Simulation summary

MS2 gives Kr (krypton) in P6_3/mmc (remark: doubtful) a reciprocal of the direction-averaged inverse hole effective mass of 3.243 m_0.

r²SCAN predicts that Ta3NbN4 in Imm2 has a d_max from Nb to its first coordination shell of 2.242 Å.

B3LYP predicts that SnPbCd2Br4I4 in P-1 ((100) biaxial strain, ε∥ = +2.25%, ε⊥ = 0) has a theoretical Eg^dir of 3.592 eV.

GGA-PBEsol gives 8H-SiC in P63mc (+5.4% shear strain between [11-20] and [1-100]) a median optical transition energy E_med of 7.144 eV, an energy relative to the unstrained structure of 17.73 meV atom⁻¹ and a σ_shear of 10.09 GPa.

PET-OMAD-S (machine-learned potential) gives delafossite YCuO2 in R-3m a cell volume per atom of 15.0 Å3/atom.

MEAM (force field) predicts that CoNi5 in Cmmm has a lowest ω_opt(Γ) (< 0 if imaginary) of 191.4 cm-1.

DSH gives C2F6Zn in P2_1/c (2 GPa) a theoretical Eg^dir of 10.67 eV.

r2SCAN+SOC gives Zr2WNb2C5 in R-3m a theoretical electronic band gap of 0.00 eV.